Calculated properties

transition-state theory on PBEsol predicts that a single Rh adatom at a B-type step on Rh(111) with Sb in every other edge site (remark: the same calculation in r2SCAN+rVV10 missed its lab check on barriers; the adatom is metastable, as it's lower once it enters or rearranges the surface; the added element's arrangement is assumed) has a rate per path of descending the step by a hop (25 °C) of 0.11 s⁻¹, a rate per path of descending the step by a hop (100 °C) of 45 s⁻¹, a rate per path of descending the step by a hop (250 °C) of 45000 s⁻¹ and a rate per path of descending the step by a hop (400 °C) of 2e+06 s⁻¹.